First-principles data

- bare amorphous InGaZnO4 substrate, surface Zn atom (bonded to 3 O, and to O of the adsorbate; 1.3 Å below the adsorbate-free surface's top heavy atom) beside reacted H2O2 (split into HO2 (on Zn) and H (on O)), θ = 0.86 nm⁻²: r²SCAN ΔSCF on r²SCAN+rVV10 geometries (remark: its lab check passed, but had no case like this; one small patch, and a learned potential made the glass; other products may be lower) EB(Zn 2p3/2) − EB(substrate Zn 2p3/2) 0.58 eV, initial-state component of the Zn 2p3/2 binding energy shift with respect to the substrate line 0.34 eV, ΔBE_final(Zn 2p3/2) vs. substrate peak 0.24 eV
- pristine (10-10)-oriented slab of wurtzite-phase ZnO, surface Zn atom (bonded to 3 O, and to N of the adsorbate; 0.1 Å above the adsorbate-free surface's top heavy atom; one of 3 alike) beside the adsorbed product of the step Hf(NMe2)3* → Hf(NMe2)2* + NMe2* (earlier: Hf(NMe2)4 dissociates at its bond to NMe2), θ = 0.75 nm⁻²: r²SCAN ΔSCF on r²SCAN+rVV10 geometries (remark: its lab check passed, but had no case like this; the product may have lower forms) EB(Zn 2p3/2) − EB(substrate Zn 2p3/2) 0.31 eV, initial-state component of the Zn 2p3/2 binding energy shift with respect to the substrate line 0.33 eV, ΔBE_final(Zn 2p3/2) vs. substrate peak -0.02 eV